DFT results

Q: What does r²SCAN+rVV10 give for Ag<sub>3</sub>IBr<sub>3</sub>Cl (C2/m)?
A: The net magnetization is 0.00 μ_B/atom.